{"compound": "cubic NpFr2I6", "space_group": "Fm-3m", "method": "r2SCAN+U", "Np-site μ_spin magnitude (incl. SOC) [μ_B]": 3.02}